Simulation summary

Q: What does r²SCAN give for Ti2CoNiRh2Al2 in P-4m2?
A: The nearest neighbours (Ti–Co) is 2.58 Å, the nearest neighbours (Ti–Rh) is 2.58 Å, the nearest neighbours (Co–Al) is 2.59 Å, the nearest neighbours (Ni–Al) is 2.59 Å and the nearest neighbours (Rh–Al) is 2.59 Å.